DFT-PBEsol run on copper, (001) face, slab thickness = 7.2 Å (remark: doubtful: it includes the strain energy of another functional's geometry) finished: surface energy = 1.8 J/m2; vs observed: Cu (Fm-3m): mean surface energy 1.65 J/m² (solid-vapour)
EAM (force field) run on L12 Ni3Fe (Pm-3m), (111) surface, 10.2 Å film finished: surface energy = 1.7 J/m2
MACE-MPA-0+D3(BJ) (machine-learned potential) run on rhombohedral zinc germanium dinitride (R3m), (11-20) face, slab thickness = 8.0 Å finished: surface energy = 1.4 J/m2
DFT-r2SCAN run on rhombohedral TiWCP (R3m), (11-20) face, slab thickness = 7.8 Å finished: surface energy = 2.1 J/m2
MACE-MPA-0+D3(BJ) (machine-learned potential) run on beta-TaNO (P21/c), (010) surface, 5.1 Å film finished: surface energy = 3.2 J/m2
MACE-MPA-0 (machine-learned potential) run on trigonal Cd2ZnTe3 (P3m1), (11-20) face, slab thickness = 9.0 Å finished: surface energy = 0.1 J/m2
PET-OMat-S (machine-learned potential) run on zinc-blende TlBi, (110) face, slab thickness = 14.5 Å (remark: doubtful: the cells may differ in a second way, such as a distortion that only some of them made, so their differences needn't come from the stated change) finished: surface energy = 0.2 J/m2
DFT-PBE run on inverse Heusler Fe2NiSi, (110) face, slab thickness = 5.9 Å (remark: doubtful: it includes the strain energy of another functional's geometry) finished: surface energy = 2.0 J/m2
PET-OMAD-S (machine-learned potential) run on chalcopyrite CuAlSe2 (I-42d), (110) surface, 8.0 Å film finished: surface energy = 0.4 J/m2
DFT-PBEsol run on tetragonal manganese aluminum (P4/mmm), (110) face, slab thickness = 3.9 Å finished: surface energy = 2.2 J/m2
PET-OMat-S (machine-learned potential) run on zinc-blende gallium mononitride, (110) face, slab thickness = 9.6 Å finished: surface energy = 1.7 J/m2
PET-OMat-S (machine-learned potential) run on monoclinic nickel tungsten oxide (P2/c), (001) face, slab thickness = 9.8 Å finished: surface energy = 1.3 J/m2
DFT-PBEsol run on gold, (111) face, slab thickness = 11.8 Å finished: surface energy = 1.0 J/m2; vs observed: Au (Fm-3m): mean surface energy 1.4 J/m² (solid-vapor)
optB88-vdW run on orthorhombic PbCd4Se5 (Imm2), (100) face, slab thickness = 6.6 Å (remark: doubtful: it includes the strain energy of another functional's geometry) finished: surface energy = 0.4 J/m2
BLYP run on B20 RuGe (P213), (001) face, slab thickness = 9.7 Å (remark: doubtful: it includes the strain energy of another functional's geometry) finished: surface energy = 0.9 J/m2
r2SCAN+D3(BJ)-ATM run on chalcopyrite cadmium germanium diarsenide, (110) face, slab thickness = 8.4 Å finished: surface energy = 0.7 J/m2